| Formula | Case | Functional | Remark | Result |
|---|---|---|---|---|
| a-InGaZnO₄ at a low density of 5.24 g/cm³ | O atom (bonded to 2 In and 1 Ga; 3.74 Å from the defect) at interstitial H (charge -1; as a hydroxyl; nearest metals In at 2.4 Å, In at 2.5 Å, Zn at 2.6 Å, Zn at 2.8 Å and Ga at 3.1 Å) | HSE06 on r2SCAN geometries | such values missed their lab check; a learned potential made the glass; metals trap two of the electrons, and in HSE06 such forms are almost never as stable as charge +1; includes a lasting rearrangement of the glass | quadrupole coupling C_Q of ¹⁷O 6.16 MHz |
| α-quartz silica | pair made of a Si-site vacancy and C on the Si site, charge -4, C1 symmetry, local vibrational mode: the highest of 2, mainly a stretch of O-C | r2SCAN | its lab check passed, but had no case like this; the structure may be metastable in r2SCAN | harmonic wavenumber 1774 cm-1; harmonic wavenumber (¹³C in place of ¹²C at the defect's C) 1729 cm-1; harmonic wavenumber (¹⁸O in place of ¹⁶O at an O 1.20 Å from the defect's C) 1740 cm-1 |